First-principles data

Task: estimate the hybrid DFT (HSE06) result for Sr3P4 (space group Fdd2).
Answer: net magnetization 0.0 μB/atom

Task: estimate the hybrid DFT (HSE06) result for NaAlTe2 (space group I4/mcm).
Answer: theoretical smallest valence-to-conduction band separation at the same k-point 2.07 eV, ρ 4.34 g/cm³ and decomposition energy (negative if stable) 14 meV atom⁻¹

Task: estimate the DFT (r2SCAN) result for CaHgO2 (space group R-3m).
Answer: ρ 6.56 g/cm³, decomposition energy (negative if stable) -110 meV atom⁻¹ and cohesive energy per atom 3.98 eV per atom

Q: What does DFT (r2SCAN) give for MgPd4Pt (space group Cmmm)?
A: The bulk modulus K is 171 GPa.

Q: What does r²SCAN, from the Fermi surface give for Mo2NiB2 (space group Immm)?
A: The mean free-carrier plasma frequency ωpl is 3.33 eV.

Q: What does HSEsol give for BiAl(BO3)2 (space group R-3)?
A: The ΔHf is -2.4 eV per atom.

Task: estimate the Boltzmann transport at a constant relaxation time (r²SCAN's bands fitted to HSE06's, with spin-orbit coupling) result for SbSiTe3 (space group R-3) (temperature: 600, bands: hse06, doping: 19).
Answer: CRTA Seebeck coefficient α at 600 K for 10¹⁹ cm⁻³ electron doping -222 μV/K, electron conductivity effective mass at 600 K and a carrier concentration of 10¹⁹ cm⁻³ 0.22 m0, n-type complexity factor Nv*K* at 600 K and n = 10¹⁹ cm⁻³ 1.4, n-type PF_max (600 K, τ = 10 fs) 29.2 μW/(cm K²), best-axis power factor S²σ at optimal electron doping at 600 K for a relaxation time of 10 fs 34.4 μW/(cm K²) and best-to-worst-axis S²σ ratio at 600 K, at the electron concentration that maximises the best-axis S²σ 1.3

Task: estimate the r²SCAN+rVV10 result for SrZr4Te8 (space group C2/m).
Answer: second-highest principal plasma energy divided by the highest 0.98, solar absorptance αs (flat surface) 67 %, T_vis (daylight, 200 nm thick film) 2 %, quasi-static Q_LSPR (−ε1/ε2) at 555 nm 0.00, reflectivity at 555 nm 21 % and variation of reflectance R with polarisation at 555 nm 7 points